Relaxed structures from a DFT study of Mo substituting for Al at the Σ5 (310)[001] symmetric tilt grain boundary in θ-CuAl2

They can include metastable forms and reference structures, such as a clean host or a free molecule. Learned potentials proposed many of the starting structures, and made any amorphous part.

A periodic cell (Al111Cu56Mo), relaxed in r2SCAN with the first 28 atoms held:
168
Lattice="9.5995 0 0 -2.3999 9.4891 0 0 0 26.7024" pbc="T T T"
Cu 1.197 1.057 0
Cu 3.603 1.057 0
Cu 5.996 1.057 0
Cu 8.403 1.057 0
Al 0 3.394 0
Al 4.8 3.394 0
Al 2.4 5.23 0
Al 7.2 5.23 0
Al 0 6.384 0
Al 4.8 6.384 0
Al 2.4 8.301 0
Al 7.2 8.301 0
Al 0 8.804 1.514
Al 4.8 8.804 1.514
Al 2.4 2.554 1.641
Al 7.2 2.554 1.641
Cu -1.173 4.744 1.987
Cu 1.174 4.744 1.987
Cu 3.627 4.744 1.987
Cu 5.973 4.744 1.987
Cu -1.173 4.744 24.716
Cu 1.174 4.744 24.716
Cu 3.627 4.744 24.716
Cu 5.973 4.744 24.716
Al 2.4 2.554 25.062
Al 7.2 2.554 25.062
Al 0 8.804 25.188
Al 4.8 8.804 25.188
Al 0.001 0.728 2.248
Al 4.798 0.728 2.246
Al 2.4 6.946 2.276
Al 7.195 6.948 2.272
Al -0.004 3.117 3.519
Al 4.796 3.116 3.518
Al -0.004 6.301 3.618
Al 4.797 6.299 3.623
Cu -1.202 8.558 3.789
Cu 1.192 8.559 3.792
Cu 3.601 8.559 3.797
Cu 5.99 8.563 3.794
Al 2.397 1.307 4.073
Al 7.193 1.312 4.078
Al 2.396 4.499 4.217
Al 7.196 4.501 4.217
Al 2.386 6.933 5.394
Al 7.182 6.934 5.389
Al -0.005 0.598 5.455
Al 4.788 0.593 5.468
Cu 1.19 2.832 5.727
Cu 3.587 2.826 5.73
Cu 5.989 2.833 5.738
Cu 8.388 2.833 5.739
Al -0.018 5.083 6.007
Al 4.782 5.084 6.013
Al -0.012 8.277 6.05
Al 4.784 8.291 6.063
Al 2.381 1.192 7.291
Al 7.177 1.204 7.306
Al 2.379 4.414 7.336
Al 7.179 4.426 7.34
Cu -1.218 6.669 7.619
Cu 1.177 6.657 7.64
Cu 3.572 6.665 7.646
Cu 5.97 6.67 7.626
Al 2.376 8.892 7.893
Al 7.168 8.889 7.897
Al -0.017 2.545 7.97
Al 4.779 2.543 7.97
Al -0.038 4.993 9.126
Al 4.778 4.991 9.127
Al -0.028 8.136 9.353
Al 4.767 8.151 9.364
Cu 1.176 0.901 9.543
Cu 3.571 0.894 9.553
Cu 5.973 0.923 9.569
Cu 8.361 0.93 9.562
Al 2.369 3.144 9.687
Al 7.169 3.192 9.72
Al 7.172 6.397 9.834
Al 2.369 6.386 9.892
Al -0.035 2.546 11.067
Al 4.773 2.562 11.052
Al 2.368 8.757 11.148
Al 7.167 8.775 11.114
Cu 1.193 4.687 11.293
Cu 3.541 4.694 11.29
Cu 5.998 4.772 11.347
Cu 8.331 4.755 11.347
Al 2.365 0.769 11.825
Al 7.17 0.782 11.847
Al 0.09 6.922 11.826
Al 4.638 6.926 11.822
Al -0.02 1.242 13.354
Al 4.746 1.304 13.354
Al 2.367 3.218 13.357
Al 7.166 3.251 13.359
Al 0.008 4.536 13.354
Al 4.723 4.537 13.356
Mo 2.365 6.062 13.362
Al 7.161 6.181 13.351
Cu -1.24 8.499 13.354
Cu 5.967 8.499 13.352
Cu 1.165 8.583 13.353
Cu 3.564 8.581 13.352
Al 2.363 0.769 14.88
Al 7.169 0.78 14.861
Al 0.087 6.917 14.882
Al 4.646 6.926 14.886
Cu 1.192 4.68 15.418
Cu 3.542 4.691 15.421
Cu 5.998 4.772 15.363
Cu 8.331 4.754 15.357
Al -0.038 2.544 15.642
Al 2.365 8.754 15.556
Al 7.164 8.775 15.594
Al 4.774 2.562 15.654
Al 2.37 6.378 16.814
Al 7.172 6.392 16.874
Al 2.368 3.138 17.023
Al 7.169 3.191 16.988
Cu 5.972 0.919 17.134
Cu 8.359 0.929 17.148
Cu 1.176 0.898 17.16
Cu 3.57 0.891 17.153
Al 4.772 8.152 17.346
Al -0.028 8.136 17.351
Al -0.043 4.986 17.579
Al 4.778 4.988 17.585
Al -0.018 2.541 18.735
Al 4.776 2.542 18.734
Al 2.376 8.888 18.812
Al 7.17 8.888 18.81
Cu -1.217 6.667 19.087
Cu 1.177 6.652 19.062
Cu 3.573 6.663 19.061
Cu 5.971 6.669 19.084
Al 2.378 1.191 19.412
Al 7.177 1.201 19.402
Al 2.385 4.411 19.37
Al 7.181 4.426 19.366
Al 4.785 8.289 20.645
Al -0.019 5.08 20.697
Al 4.78 5.079 20.691
Al -0.012 8.276 20.652
Cu 1.189 2.83 20.978
Cu 3.587 2.821 20.976
Cu 5.989 2.832 20.965
Cu 8.388 2.832 20.965
Al -0.005 0.597 21.25
Al 4.794 0.591 21.236
Al 2.388 6.931 21.311
Al 7.182 6.931 21.318
Al 2.398 4.499 22.485
Al 7.196 4.5 22.485
Al 2.394 1.303 22.632
Al 7.19 1.307 22.623
Cu -1.199 8.557 22.913
Cu 1.193 8.557 22.91
Cu 3.603 8.557 22.907
Cu 5.992 8.561 22.914
Al -0.001 6.301 23.083
Al 4.801 6.299 23.079
Al -0.007 3.117 23.185
Al 4.795 3.116 23.184
Al 2.4 6.946 24.428
Al 7.198 6.945 24.429
Al 0.003 0.724 24.455
Al 4.801 0.723 24.456

A periodic cell (Al111Cu56Mo), relaxed in r2SCAN with the first 28 atoms held:
168
Lattice="9.5995 0 0 -2.3999 9.4891 0 0 0 26.7024" pbc="T T T"
Cu 1.197 1.057 0
Cu 3.603 1.057 0
Cu 5.996 1.057 0
Cu 8.403 1.057 0
Al 0 3.394 0
Al 4.8 3.394 0
Al 2.4 5.23 0
Al 7.2 5.23 0
Al 0 6.384 0
Al 4.8 6.384 0
Al 2.4 8.301 0
Al 7.2 8.301 0
Al 0 8.804 1.514
Al 4.8 8.804 1.514
Al 2.4 2.554 1.641
Al 7.2 2.554 1.641
Cu -1.173 4.744 1.987
Cu 1.174 4.744 1.987
Cu 3.627 4.744 1.987
Cu 5.973 4.744 1.987
Cu -1.173 4.744 24.716
Cu 1.174 4.744 24.716
Cu 3.627 4.744 24.716
Cu 5.973 4.744 24.716
Al 2.4 2.554 25.062
Al 7.2 2.554 25.062
Al 0 8.804 25.188
Al 4.8 8.804 25.188
Al 0.002 0.732 2.243
Al 4.797 0.73 2.244
Al 7.197 6.946 2.272
Al 2.4 6.951 2.271
Al -0.001 3.114 3.514
Al 4.795 3.115 3.519
Al -0.002 6.302 3.619
Al 4.796 6.305 3.612
Cu -1.2 8.563 3.785
Cu 1.192 8.564 3.788
Cu 3.599 8.564 3.787
Cu 5.99 8.564 3.784
Al 2.4 1.308 4.071
Al 7.194 1.306 4.076
Al 2.399 4.495 4.212
Al 7.196 4.493 4.214
Al 2.383 6.936 5.37
Al 7.184 6.941 5.369
Al -0.006 0.597 5.452
Al 4.79 0.593 5.466
Cu 1.193 2.829 5.723
Cu 3.59 2.829 5.737
Cu 5.991 2.831 5.737
Cu 8.391 2.826 5.726
Al -0.016 5.079 5.995
Al 4.783 5.08 5.996
Al -0.014 8.295 6.046
Al 4.784 8.298 6.04
Al 2.387 1.199 7.295
Al 7.182 1.199 7.3
Al 2.37 4.424 7.318
Al 7.192 4.418 7.324
Cu -1.223 6.662 7.605
Cu 1.177 6.663 7.609
Cu 3.575 6.672 7.595
Cu 5.974 6.666 7.592
Al 2.375 8.901 7.895
Al 7.177 8.89 7.869
Al -0.016 2.547 7.962
Al 4.785 2.544 7.976
Al -0.025 5 9.115
Al 4.771 5.016 9.097
Al -0.026 8.174 9.266
Al 4.775 8.169 9.276
Cu 1.173 0.913 9.544
Cu 8.382 0.911 9.546
Cu 3.564 0.929 9.571
Cu 5.986 0.925 9.574
Al 2.352 3.184 9.689
Al 7.201 3.183 9.687
Al 2.376 6.385 9.82
Al 7.172 6.365 9.808
Al 4.773 2.563 11.007
Al -0.026 2.522 11.104
Al 7.172 8.719 11.087
Al 2.375 8.762 11.1
Cu 1.203 4.724 11.341
Cu 8.349 4.727 11.337
Cu 3.545 4.759 11.294
Cu 6.001 4.755 11.294
Al -0.006 6.912 11.695
Al 4.766 6.89 11.737
Al 2.322 0.576 11.805
Al 7.227 0.575 11.803
Mo 4.773 3.792 13.349
Al 2.468 5.99 13.349
Al -0.023 1.137 13.354
Al 4.771 1.191 13.352
Al 7.236 3.044 13.359
Al 2.313 3.051 13.395
Al -0.027 4.352 13.353
Al 7.07 5.964 13.352
Cu -1.242 8.338 13.353
Cu 1.179 8.422 13.353
Cu 3.565 8.433 13.353
Cu 5.991 8.367 13.353
Al 2.318 0.571 14.906
Al 7.223 0.572 14.904
Al -0.009 6.91 15.011
Al 4.764 6.887 14.966
Cu 1.196 4.724 15.367
Cu 8.345 4.725 15.369
Cu 3.54 4.758 15.404
Cu 5.998 4.754 15.41
Al -0.03 2.52 15.605
Al 7.171 8.724 15.618
Al 2.367 8.764 15.607
Al 4.771 2.563 15.695
Al 2.37 6.38 16.884
Al 7.169 6.367 16.895
Al 2.345 3.181 17.016
Al 7.195 3.181 17.02
Cu 3.56 0.93 17.136
Cu 5.981 0.924 17.131
Cu 1.167 0.912 17.162
Cu 8.375 0.909 17.163
Al -0.026 8.177 17.443
Al 4.775 8.169 17.428
Al -0.03 4.997 17.592
Al 4.765 5.012 17.607
Al -0.024 2.544 18.742
Al 4.783 2.542 18.729
Al 2.371 8.9 18.814
Al 7.175 8.888 18.837
Cu -1.225 6.66 19.1
Cu 1.175 6.661 19.096
Cu 3.572 6.67 19.106
Cu 5.971 6.665 19.111
Al 2.379 1.197 19.409
Al 7.174 1.195 19.408
Al 2.368 4.422 19.381
Al 7.189 4.418 19.383
Al -0.021 5.076 20.708
Al 4.776 5.078 20.709
Al -0.013 8.295 20.655
Al 4.782 8.294 20.665
Cu 1.188 2.83 20.979
Cu 3.585 2.827 20.966
Cu 5.986 2.83 20.97
Cu 8.385 2.824 20.979
Al 4.792 0.591 21.237
Al -0.009 0.596 21.251
Al 2.381 6.934 21.334
Al 7.184 6.941 21.333
Al 2.397 4.496 22.49
Al 7.195 4.496 22.49
Al 2.393 1.305 22.63
Al 7.187 1.302 22.628
Cu -1.199 8.56 22.916
Cu 1.193 8.565 22.917
Cu 3.599 8.56 22.916
Cu 5.991 8.563 22.922
Al 0.001 6.302 23.085
Al 4.799 6.303 23.09
Al -0.005 3.117 23.189
Al 4.793 3.117 23.184
Al 2.398 6.947 24.432
Al 7.197 6.946 24.432
Al 0.005 0.731 24.458
Al 4.802 0.731 24.458

A slab (Al111Cu56Mo), relaxed in r2SCAN with the first 28 atoms held:
168
Lattice="9.5995 0 0 -2.3999 9.4891 0 0 0 38.23" pbc="T T F"
Cu -1.171 4.779 16.171
Cu 1.175 4.779 16.171
Cu 3.628 4.779 16.171
Cu 5.974 4.779 16.171
Al 2.402 2.585 16.505
Al 7.201 2.585 16.505
Al 0.002 8.845 16.641
Al 4.801 8.845 16.641
Al 0.002 6.408 18.136
Al 4.801 6.408 18.136
Cu 1.198 1.093 18.152
Cu 3.605 1.093 18.152
Cu 5.998 1.093 18.152
Cu 8.405 1.093 18.152
Al 0.002 3.423 18.158
Al 4.801 3.423 18.158
Al 2.402 5.254 18.166
Al 7.201 5.254 18.166
Al 2.402 8.339 18.163
Al 7.201 8.339 18.163
Al 0.002 8.835 19.67
Al 4.801 8.835 19.67
Al 2.402 2.576 19.808
Al 7.201 2.576 19.808
Cu -1.171 4.767 20.154
Cu 1.176 4.767 20.154
Cu 3.628 4.767 20.154
Cu 5.975 4.767 20.154
Al 2.416 0.147 6.52
Al 7.216 0.147 6.519
Al 0.016 6.92 6.594
Al 4.818 6.921 6.593
Cu -1.173 4.752 6.792
Cu 1.207 4.752 6.791
Cu 3.627 4.753 6.794
Cu 6.007 4.752 6.79
Al 2.417 8.768 7.143
Al 7.216 8.767 7.145
Al 0.016 2.62 7.184
Al 4.814 2.62 7.184
Al 7.214 3.218 8.349
Al 2.418 6.346 8.288
Al 7.218 6.344 8.288
Al 2.414 3.218 8.35
Cu 1.218 0.983 8.631
Cu 3.608 0.983 8.63
Cu 6.018 0.984 8.63
Cu 8.408 0.983 8.63
Al 0.021 5.069 9.023
Al 4.821 5.068 9.023
Al 0.014 8.252 8.979
Al 4.814 8.253 8.979
Al 0.008 2.608 10.168
Al 4.806 2.607 10.168
Al 2.414 8.934 10.277
Al 7.213 8.934 10.279
Cu -1.187 6.701 10.548
Cu 1.22 6.701 10.548
Cu 3.613 6.7 10.548
Cu 6.02 6.701 10.548
Al 2.414 4.454 10.761
Al 7.215 4.454 10.759
Al 2.41 1.228 10.883
Al 7.209 1.228 10.882
Al 0.011 5.129 12.143
Al 4.81 5.129 12.143
Al 0.011 8.325 12.117
Al 4.811 8.326 12.116
Cu 1.208 2.887 12.401
Cu 3.604 2.888 12.405
Cu 6.008 2.888 12.4
Cu 8.404 2.888 12.404
Al 0.005 0.64 12.692
Al 4.804 0.639 12.688
Al 2.413 6.976 12.779
Al 7.214 6.976 12.779
Al 2.4 4.541 13.943
Al 7.201 4.541 13.943
Al 2.404 1.351 14.064
Al 7.203 1.351 14.064
Cu -1.193 8.604 14.37
Cu 1.202 8.601 14.369
Cu 3.606 8.603 14.369
Cu 6.001 8.601 14.369
Al 0.002 6.34 14.539
Al 4.804 6.34 14.54
Al 0.004 3.155 14.627
Al 4.805 3.157 14.627
Al -0.001 0.772 15.909
Al 4.801 0.773 15.907
Al 2.403 6.984 15.893
Al 7.202 6.985 15.894
Al -0.001 0.755 20.408
Al 4.802 0.757 20.403
Al 2.401 6.971 20.435
Al 7.203 6.976 20.431
Al 0.001 3.139 21.686
Al 4.805 3.141 21.685
Al 0 6.33 21.78
Al 4.804 6.329 21.772
Cu 3.605 8.591 21.947
Cu -1.194 8.588 21.956
Cu 1.198 8.593 21.951
Cu 5.996 8.587 21.956
Al 2.397 1.334 22.242
Al 7.201 1.332 22.245
Al 2.397 4.523 22.377
Al 7.198 4.527 22.386
Al 2.4 6.965 23.528
Al 7.208 6.958 23.55
Al 0.004 0.613 23.644
Al 4.801 0.618 23.632
Cu 1.199 2.857 23.906
Cu 3.6 2.853 23.894
Cu 6.003 2.852 23.904
Cu 8.396 2.857 23.907
Al 4.803 5.103 24.149
Al -0.01 5.108 24.162
Al -0.006 8.328 24.213
Al 4.805 8.325 24.209
Al 2.399 1.228 25.474
Al 7.203 1.217 25.47
Al 7.198 4.421 25.541
Al 2.4 4.462 25.476
Cu 3.604 6.69 25.74
Cu -1.199 6.685 25.802
Cu 1.192 6.704 25.76
Cu 5.995 6.667 25.77
Al 0.002 2.563 26.143
Al 4.793 2.56 26.13
Al 2.401 8.922 26.07
Al 7.196 8.911 26.087
Al -0.014 5.023 27.291
Al 4.796 5.028 27.271
Al 4.787 8.203 27.424
Al 0.017 8.172 27.47
Cu 8.385 0.95 27.725
Cu 3.593 0.953 27.745
Cu 6.011 0.961 27.719
Cu 1.214 0.942 27.762
Al 2.391 3.241 27.835
Al 7.19 3.211 27.916
Al 7.173 6.32 27.996
Al 2.408 6.357 27.952
Al -0.041 2.586 29.164
Al 4.833 2.552 29.2
Al 2.511 8.717 29.169
Al 7.101 8.708 29.162
Cu 5.971 4.73 29.545
Cu 1.191 4.791 29.475
Cu 3.602 4.777 29.457
Cu 8.376 4.745 29.57
Al 2.413 0.101 29.89
Al 0.002 6.863 29.915
Al 4.744 6.964 29.871
Al 7.185 0.789 30.101
Mo 2.387 2.564 30.457
Al 7.108 6.314 31.037
Al 2.454 6.065 31.232
Al 7.181 3.273 31.284
Cu 3.565 8.495 31.422
Cu 6.01 8.536 31.391
Al 0.242 1.1 31.494
Al 4.491 1.057 31.535
Cu 1.247 8.201 31.528
Cu -1.23 8.298 31.535
Al 0.23 3.832 31.588
Al 4.539 3.837 31.605

A slab (Al111Cu56Mo), relaxed in r2SCAN with the first 28 atoms held:
168
Lattice="9.5995 0 0 -2.3999 9.4891 0 0 0 38.23" pbc="T T F"
Cu -1.171 4.779 16.171
Cu 1.175 4.779 16.171
Cu 3.628 4.779 16.171
Cu 5.974 4.779 16.171
Al 2.402 2.585 16.505
Al 7.201 2.585 16.505
Al 0.002 8.845 16.641
Al 4.801 8.845 16.641
Al 0.002 6.408 18.136
Al 4.801 6.408 18.136
Cu 1.198 1.093 18.152
Cu 3.605 1.093 18.152
Cu 5.998 1.093 18.152
Cu 8.405 1.093 18.152
Al 0.002 3.423 18.158
Al 4.801 3.423 18.158
Al 2.402 5.254 18.166
Al 7.201 5.254 18.166
Al 2.402 8.339 18.163
Al 7.201 8.339 18.163
Al 0.002 8.835 19.67
Al 4.801 8.835 19.67
Al 2.402 2.576 19.808
Al 7.201 2.576 19.808
Cu -1.171 4.767 20.154
Cu 1.176 4.767 20.154
Cu 3.628 4.767 20.154
Cu 5.975 4.767 20.154
Al 2.411 0.141 6.518
Al 7.21 0.142 6.518
Al 0.008 6.917 6.59
Al 4.807 6.917 6.59
Cu -1.18 4.749 6.792
Cu 1.201 4.75 6.789
Cu 3.62 4.749 6.792
Cu 6 4.75 6.79
Al 2.412 8.762 7.141
Al 7.211 8.762 7.14
Al 0.01 2.618 7.184
Al 4.81 2.618 7.184
Al 2.408 3.214 8.348
Al 7.207 3.215 8.348
Al 2.412 6.342 8.288
Al 7.212 6.342 8.288
Cu 1.213 0.978 8.627
Cu 3.603 0.978 8.627
Cu 6.013 0.979 8.628
Cu 8.403 0.979 8.628
Al 0.015 5.065 9.022
Al 4.815 5.065 9.022
Al 0.01 8.247 8.976
Al 4.81 8.248 8.977
Al 0.004 2.603 10.166
Al 4.802 2.604 10.166
Al 2.409 8.93 10.275
Al 7.209 8.931 10.276
Cu -1.191 6.697 10.548
Cu 1.215 6.698 10.548
Cu 3.609 6.697 10.547
Cu 6.015 6.698 10.548
Al 2.41 4.451 10.759
Al 7.21 4.451 10.759
Al 2.405 1.226 10.879
Al 7.204 1.226 10.88
Al 0.006 5.127 12.143
Al 4.805 5.128 12.145
Al 0.007 8.324 12.114
Al 4.806 8.324 12.115
Cu 1.204 2.885 12.399
Cu 3.601 2.886 12.403
Cu 6.004 2.886 12.399
Cu 8.4 2.885 12.403
Al 0.003 0.638 12.688
Al 4.801 0.638 12.688
Al 2.41 6.974 12.778
Al 7.21 6.975 12.779
Al 2.399 4.539 13.942
Al 7.199 4.539 13.942
Al 2.401 1.35 14.064
Al 7.2 1.351 14.064
Cu -1.195 8.602 14.37
Cu 1.199 8.6 14.367
Cu 3.604 8.602 14.369
Cu 5.999 8.601 14.369
Al 0.001 6.338 14.539
Al 4.801 6.339 14.541
Al 0.002 3.156 14.626
Al 4.803 3.156 14.627
Al 0 0.773 15.909
Al 4.799 0.772 15.908
Al 2.4 6.984 15.892
Al 7.201 6.983 15.893
Al 0.002 0.761 20.408
Al 4.798 0.76 20.406
Al 2.399 6.974 20.431
Al 7.205 6.976 20.434
Al 0.004 3.143 21.69
Al 4.804 3.144 21.689
Al 0.003 6.33 21.779
Al 4.801 6.325 21.784
Cu 3.606 8.587 21.941
Cu -1.192 8.593 21.958
Cu 1.2 8.59 21.954
Cu 5.996 8.591 21.95
Al 2.403 1.341 22.241
Al 7.201 1.338 22.251
Al 2.402 4.526 22.382
Al 7.197 4.535 22.386
Al 2.404 6.961 23.546
Al 0.005 0.64 23.619
Al 4.806 0.626 23.624
Al 7.209 6.975 23.551
Cu 1.211 2.872 23.908
Cu 3.604 2.862 23.909
Cu 6.004 2.87 23.913
Cu 8.398 2.881 23.907
Al 0.001 5.118 24.178
Al 4.8 5.109 24.179
Al 0.01 8.315 24.219
Al 4.794 8.328 24.204
Al 2.417 1.228 25.466
Al 7.201 1.229 25.456
Al 2.416 4.4 25.593
Al 7.194 4.405 25.61
Cu -1.195 6.69 25.802
Cu 1.204 6.668 25.796
Cu 3.601 6.688 25.767
Cu 6.005 6.706 25.768
Al 2.398 8.915 26.032
Al 7.216 8.943 26.043
Al 0.009 2.596 26.128
Al 4.808 2.56 26.166
Al -0.009 5.019 27.302
Al 4.804 5.025 27.261
Al 4.806 8.252 27.392
Al 0.012 8.22 27.468
Cu 3.621 0.917 27.705
Cu 6.002 0.934 27.701
Cu 1.224 0.976 27.687
Cu 8.4 0.996 27.676
Al 2.574 3.131 28.024
Al 2.398 6.441 28.016
Al 7.198 6.437 28.009
Al 7.041 3.148 28.055
Al 0.004 2.602 29.149
Al 7.191 8.868 29.19
Al 2.433 8.85 29.302
Cu 3.616 4.828 29.445
Cu -1.211 4.799 29.541
Cu 1.201 4.779 29.501
Cu 5.979 4.854 29.462
Mo 4.816 2.301 29.8
Al 4.768 7.039 29.82
Al 0.014 6.928 29.944
Al 2.475 0.639 30.005
Al 7.151 0.746 30.02
Al 2.517 3.187 31.007
Al 7.068 3.278 31.073
Al 7.112 6.334 31.184
Al 2.428 6.105 31.277
Cu -1.209 8.502 31.4
Cu 5.998 8.584 31.378
Al 0.04 1.206 31.546
Al 0.018 3.91 31.623
Cu 1.214 8.264 31.573
Cu 3.614 8.319 31.57
Al 4.784 4.646 31.679
Al 4.764 0.886 31.838

A slab (Al111Cu56Mo), relaxed in r2SCAN with the first 28 atoms held:
168
Lattice="9.5995 0 0 -2.3999 9.4891 0 0 0 38.23" pbc="T T F"
Cu -1.171 4.779 16.171
Cu 1.175 4.779 16.171
Cu 3.628 4.779 16.171
Cu 5.974 4.779 16.171
Al 2.402 2.585 16.505
Al 7.201 2.585 16.505
Al 0.002 8.845 16.641
Al 4.801 8.845 16.641
Al 0.002 6.408 18.136
Al 4.801 6.408 18.136
Cu 1.198 1.093 18.152
Cu 3.605 1.093 18.152
Cu 5.998 1.093 18.152
Cu 8.405 1.093 18.152
Al 0.002 3.423 18.158
Al 4.801 3.423 18.158
Al 2.402 5.254 18.166
Al 7.201 5.254 18.166
Al 2.402 8.339 18.163
Al 7.201 8.339 18.163
Al 0.002 8.835 19.67
Al 4.801 8.835 19.67
Al 2.402 2.576 19.808
Al 7.201 2.576 19.808
Cu -1.171 4.767 20.154
Cu 1.176 4.767 20.154
Cu 3.628 4.767 20.154
Cu 5.975 4.767 20.154
Al 7.209 0.028 6.494
Al 2.418 0.094 6.508
Al -0.055 6.869 6.532
Al 4.828 6.864 6.528
Cu -1.174 4.668 6.759
Cu 5.991 4.681 6.764
Cu 1.206 4.77 6.751
Cu 3.609 4.759 6.76
Al 2.403 8.61 7.119
Al 7.226 8.662 7.087
Al 0.153 2.635 7.287
Al 4.681 2.634 7.296
Al 7.209 3.079 8.218
Al 7.217 6.234 8.282
Al 2.408 6.24 8.376
Cu 1.221 0.859 8.611
Cu 3.602 0.851 8.604
Cu 6.014 0.878 8.568
Cu 8.412 0.889 8.569
Mo 2.41 3.331 8.664
Al 0.019 8.129 8.948
Al 4.808 8.15 8.947
Al 0.056 4.997 9.022
Al 4.769 4.986 9.026
Al 0.03 2.527 10.134
Al 4.783 2.507 10.147
Al 7.21 8.848 10.251
Al 2.416 8.886 10.273
Cu -1.191 6.612 10.541
Cu 6.016 6.618 10.53
Cu 1.201 6.695 10.607
Cu 3.629 6.702 10.598
Al 7.213 4.367 10.691
Al 7.212 1.187 10.824
Al 2.407 1.234 10.852
Al 2.41 4.521 10.924
Al -0.006 8.332 12.096
Al 4.824 8.32 12.114
Al -0.011 5.115 12.203
Al 4.83 5.125 12.202
Cu 1.196 2.861 12.437
Cu 3.611 2.87 12.44
Cu 6.005 2.865 12.355
Cu 8.409 2.86 12.357
Al 0.011 0.616 12.661
Al 4.798 0.635 12.685
Al 2.416 6.968 12.8
Al 7.21 6.957 12.774
Al 2.401 4.529 13.949
Al 7.201 4.512 13.931
Al 7.206 1.354 14.043
Al 2.401 1.342 14.071
Cu -1.194 8.602 14.353
Cu 1.202 8.608 14.36
Cu 3.609 8.61 14.373
Cu 6.001 8.602 14.361
Al -0.017 3.146 14.637
Al 4.826 3.142 14.637
Al 0.003 6.347 14.557
Al 4.802 6.35 14.559
Al 0 0.762 15.909
Al 4.803 0.765 15.916
Al 2.402 6.989 15.894
Al 7.201 6.985 15.89
Al 0 0.749 20.407
Al 4.801 0.746 20.405
Al 2.401 6.971 20.435
Al 7.199 6.973 20.431
Al 0.003 3.139 21.675
Al 4.804 3.138 21.674
Al 0.001 6.321 21.791
Al 4.802 6.319 21.793
Cu -1.195 8.581 21.953
Cu 1.199 8.58 21.956
Cu 3.607 8.581 21.953
Cu 5.999 8.582 21.957
Al 2.403 1.326 22.245
Al 7.203 1.329 22.243
Al 2.4 4.531 22.38
Al 7.2 4.531 22.379
Al 0.004 0.619 23.63
Al 4.805 0.618 23.629
Al 2.408 6.956 23.564
Al 7.208 6.955 23.564
Cu 1.206 2.862 23.892
Cu 3.603 2.864 23.89
Cu 6.005 2.861 23.892
Cu 8.402 2.865 23.891
Al 0.005 5.109 24.184
Al 4.805 5.107 24.185
Al 0.003 8.3 24.216
Al 4.804 8.301 24.216
Al 2.408 1.222 25.431
Al 7.208 1.221 25.432
Al 2.406 4.426 25.535
Al 7.206 4.427 25.533
Cu -1.19 6.678 25.811
Cu 1.208 6.677 25.808
Cu 3.61 6.677 25.811
Cu 6.008 6.677 25.807
Al 7.209 8.916 26.049
Al 0.006 2.605 26.121
Al 4.807 2.605 26.121
Al 2.409 8.915 26.05
Al 0.01 5.015 27.336
Al 4.81 5.014 27.335
Al 0.013 8.231 27.45
Al 4.812 8.232 27.448
Cu 1.215 0.98 27.669
Cu 3.606 0.98 27.668
Cu 6.014 0.98 27.67
Cu 8.406 0.98 27.668
Al 2.407 3.213 27.942
Al 7.206 3.214 27.941
Al 2.407 6.38 28.045
Al 7.206 6.379 28.044
Al 0.007 2.529 29.243
Al 4.806 2.529 29.244
Al 2.412 8.84 29.189
Al 7.212 8.839 29.188
Cu -1.187 4.75 29.586
Cu 1.203 4.751 29.584
Cu 3.612 4.751 29.585
Cu 6.003 4.751 29.584
Al 2.41 0.634 29.93
Al 7.209 0.633 29.93
Al 0.007 6.985 29.862
Al 4.805 6.985 29.862
Al 2.406 6.389 31.028
Al 7.206 6.389 31.026
Al 2.412 3.054 31.086
Al 7.21 3.054 31.086
Cu -1.203 8.522 31.418
Cu 1.218 8.522 31.417
Cu 3.597 8.523 31.418
Cu 6.018 8.521 31.417
Al 0.005 1.2 31.628
Al 4.805 1.201 31.628
Al 0.012 3.918 31.701
Al 4.812 3.92 31.701
